Calculations on Ag4Zn4Ga (I4/mmm) with r²SCAN yield a d_NN(Zn–Zn) of 2.71 Å and a nearest-neighbour Ag–Ga distance of 2.77 Å.
Calculations on Pd13Bi3 (Amm2) with r²SCAN yield a nearest-neighbour Pd–Bi distance of 2.69 Å and a d_NN(Pd–Pd) of 2.75 Å.
Calculations on SrPtAs (I4_1md) with r²SCAN yield a nearest-neighbour Pt–As distance of 2.48 Å and a nearest-neighbour Sr–Pt distance of 3.28 Å.
Calculations on Ag2AsS2 (C2/m) with r²SCAN yield a nearest-neighbour As–S distance of 2.22 Å and a nearest-neighbour Ag–S distance of 2.49 Å.
Calculations on La2Ir2In (P4/mbm) with r²SCAN yield a d_NN(Ir–Ir) of 2.69 Å, a nearest-neighbour La–Ir distance of 2.95 Å and a nearest-neighbour Ir–In distance of 3.02 Å.
Calculations on CaUTaO6 (P-31c) with r²SCAN+U yield a nearest-neighbour Ta–O distance of 1.99 Å, a nearest-neighbour U–O distance of 2.15 Å and a nearest-neighbour Ca–O distance of 2.42 Å.
Calculations on C17H15BrOS (P21) with r²SCAN+rVV10 yield a nearest-neighbour C–H distance of 1.08 Å, a nearest-neighbour C–O distance of 1.37 Å, a d_NN(C–C) of 1.38 Å, a nearest-neighbour C–S distance of 1.75 Å and a nearest-neighbour C–Br distance of 1.90 Å.
Calculations on Cs2PbCl3F (Immm) with r²SCAN+rVV10 yield a nearest-neighbour Pb–F distance of 2.37 Å, a nearest-neighbour Pb–Cl distance of 2.81 Å and a nearest-neighbour Cs–Cl distance of 3.40 Å.
With r²SCAN+U, we obtain for La2Co2O7 (I-4) a nearest-neighbour Co–O distance of 1.79 Å and a nearest-neighbour La–O distance of 2.25 Å.
With r²SCAN, we obtain for Zr2Ni2InBi (I-42d) a nearest-neighbour Zr–Ni distance of 2.64 Å, a nearest-neighbour Ni–Bi distance of 2.67 Å and a nearest-neighbour Ni–In distance of 2.68 Å.
Calculations on Rb2NaAgF6 (Fm-3m) with r²SCAN yield a nearest-neighbour Ag–F distance of 2.07 Å, a nearest-neighbour Na–F distance of 2.24 Å and a nearest-neighbour Rb–F distance of 3.05 Å.
Calculations on TlBr3 (R-3) with r²SCAN+rVV10 yield a nearest-neighbour Tl–Br distance of 2.77 Å.
Calculations on Ca2Sc2Sb2P (I4/mmm) with r²SCAN+rVV10 yield a nearest-neighbour Sc–P distance of 2.43 Å, a nearest-neighbour Ca–P distance of 2.77 Å and a nearest-neighbour Ca–Sb distance of 3.16 Å.
Calculations on PbFCl-type EuBrF (P4/nmm) with r²SCAN yield a nearest-neighbour Eu–F distance of 2.51 Å and a nearest-neighbour Eu–Br distance of 3.19 Å.
With r²SCAN, we obtain for Li4Zn2SnGe (P-4m2) a nearest-neighbour Li–Ge distance of 2.67 Å, a d_NN(Li–Li) of 2.67 Å, a nearest-neighbour Li–Zn distance of 2.68 Å and a nearest-neighbour Zn–Sn distance of 2.77 Å.
Calculations on CaMg2Cu (P4/nmm) with r²SCAN yield a nearest-neighbour Mg–Cu distance of 2.75 Å and a nearest-neighbour Ca–Cu distance of 3.08 Å.
With r²SCAN, we obtain for Ba2Pd3PtAs4 (P-4m2) a nearest-neighbour Pd–As distance of 2.57 Å, a nearest-neighbour Pt–As distance of 2.60 Å and a nearest-neighbour Ba–As distance of 3.40 Å.
Calculations on AlH5 (P2/m) with r²SCAN+rVV10 yield a d_NN(H–H) of 0.74 Å and a nearest-neighbour Al–H distance of 1.69 Å.
Calculations on ZrNiRhAl (F-43m) with r²SCAN yield a nearest-neighbour Ni–Al distance of 2.69 Å, a nearest-neighbour Zr–Ni distance of 2.69 Å and a nearest-neighbour Zr–Rh distance of 2.69 Å.
Calculations on Na3Ce3US8 (R-3m) with r²SCAN+rVV10 yield a nearest-neighbour U–S distance of 2.72 Å, a nearest-neighbour Ce–S distance of 2.85 Å and a nearest-neighbour Na–S distance of 2.94 Å.
With r²SCAN, we obtain for CuAu4Al3 (I4/mmm) a nearest-neighbour Au–Al distance of 2.69 Å and a nearest-neighbour Cu–Au distance of 2.73 Å.
Calculations on PuPd6Hg (P4/mmm) with r²SCAN yield a d_NN(Pd–Pd) of 2.86 Å, a nearest-neighbour Pu–Pd distance of 2.86 Å and a nearest-neighbour Pd–Hg distance of 2.88 Å.
With r²SCAN, we obtain for Na2BiNpO6 (P21/c) a nearest-neighbour Np–O distance of 2.01 Å, a nearest-neighbour Bi–O distance of 2.31 Å and a nearest-neighbour Na–O distance of 2.36 Å.
With r²SCAN+rVV10, we obtain for Sr2InSbP (P2_1/m) a nearest-neighbour In–P distance of 2.50 Å, a nearest-neighbour In–Sb distance of 2.89 Å and a nearest-neighbour Sr–P distance of 2.95 Å.
Calculations on Zr5PdZn4 (P4/mmm) with r²SCAN yield a nearest-neighbour Zr–Zn distance of 2.88 Å and a nearest-neighbour Zr–Pd distance of 2.89 Å.
With r²SCAN, we obtain for SrLaCu3 (Cmcm) a d_NN(Cu–Cu) of 2.45 Å, a nearest-neighbour La–Cu distance of 3.14 Å and a nearest-neighbour Sr–Cu distance of 3.14 Å.
With r²SCAN+rVV10, we obtain for Cs2TlAg2Br7 (I4/mmm) a nearest-neighbour Ag–Br distance of 2.64 Å, a nearest-neighbour Cs–Br distance of 3.58 Å and a nearest-neighbour Tl–Br distance of 3.61 Å.
Calculations on C18H32N4O4 (P-1) with r²SCAN+rVV10 yield a nearest-neighbour H–N distance of 1.02 Å, a nearest-neighbour C–H distance of 1.09 Å, a nearest-neighbour C–O distance of 1.23 Å and a nearest-neighbour C–N distance of 1.33 Å.
With r²SCAN, we obtain for ZrAsP (P4/nmm) a d_NN(P–P) of 2.58 Å, a nearest-neighbour Zr–P distance of 2.76 Å and a nearest-neighbour Zr–As distance of 2.77 Å.
Calculations on Rb2LaSmO4 (P2/m) with r²SCAN yield a nearest-neighbour Sm–O distance of 2.38 Å, a nearest-neighbour La–O distance of 2.45 Å and a nearest-neighbour Rb–O distance of 2.94 Å.
With r²SCAN, we obtain for PdGa3Sn (P2_1/m) a nearest-neighbour Pd–Ga distance of 2.51 Å, a d_NN(Ga–Ga) of 2.58 Å and a nearest-neighbour Pd–Sn distance of 2.86 Å.
With r²SCAN+rVV10, we obtain for CaBi2 (Cmcm) a d_NN(Bi–Bi) of 3.15 Å and a nearest-neighbour Ca–Bi distance of 3.33 Å.